{"formula": "SrMgAu2Ge2", "sg": "P-3m1", "case": "(11-20) surface, 8.9 Å film", "xc": "LDA", "calculated band gap [eV]": 0.00}
{"formula": "(1 1 0)-oriented AgNiPt4 surface", "sg": "No. 123", "case": "7.8 Å film", "xc": "LDA", "magnetic moment per atom [μB per atom]": 0.18}
{"formula": "Ge2HfNi2", "sg": "No. 129", "case": "Vac(Ni)× (5-fold site), 40-atom cell, from the pure elements", "xc": "r2SCAN", "defect formation enthalpy ΔH_f [eV]": 1.22}
{"formula": "LaRh6Se8", "sg": "R-3", "case": "neutral C interstitial, 30-atom cell, from the pure elements", "xc": "r2SCAN+SOC", "remark": "doubtful: it includes the strain energy of another functional's geometry", "defect formation enthalpy ΔH_f [eV]": 2.56}
{"formula": "Ti5CrN6", "sg": "C2/m", "case": "Hf substituting for Ti (site 3 of 3), 1 in 15", "xc": "HSE06", "remark": "not the ground state", "density of states N(E) averaged over approximately E_F ± 0.4 eV [states/eV per atom]": 0.253, "spin polarization near the Fermi level [%]": -14.11, "net magnetic moment of the simulation cell (spin only) [μ_B]": 8.248, "maximum spin magnetic moment on a single atom [μ_B]": 2.408}
{"formula": "F3Y", "sg": "No. 165", "xc": "HSE06", "calculated max. energy gap near E_F [eV]": 10.02, "calculated HOMO-LUMO energy gap ΔE_HL [eV]": 10.02}
{"formula": "tetragonal BaMoO4", "case": "Fe(Mo), 1 in 4", "xc": "r2SCAN", "net magnetic moment of the simulation cell (spin only) [μ_B]": 1.997, "maximum spin magnetic moment on a single atom [μ_B]": 1.370}
{"formula": "AuBaGa", "sg": "No. 198", "xc": "PBEsol", "remark": "without LO-TO splitting", "highest Γ-point phonon frequency [cm⁻¹]": 207}
{"formula": "Mo3W5", "sg": "No. 123", "xc": "HSE06", "density of states N(E) averaged over approximately E_F ± 0.4 eV [states/eV per atom]": 0.390}
{"formula": "MgPd6Ga8", "sg": "R-3", "xc": "SevenNet-l3i5 (machine-learned potential)", "minimum optical phonon frequency ω_min at the Γ point (imaginary modes negative) [cm⁻¹]": 22.15}
{"formula": "Al11Co", "sg": "No. 164", "case": "Ga(Co), 1 in 4", "xc": "PBEsol", "remark": "doubtful", "net magnetic moment of the simulation cell (spin only) [μ_B]": 0.746}
{"formula": "Hf2TiTe6", "sg": "P-3m1", "case": "neutral Te vacancy (site 1 of 3), 36-atom cell, from the pure elements", "xc": "rVV10", "defect formation enthalpy ΔH_f [eV]": 3.15}